Calculated properties

When Fe replacing Co in Co2NiSi6 (P-3m1) (25% Fe) is calculated with LDA, the density of states within about 0.4 eV of the Fermi level is 0.327 states/eV per atom.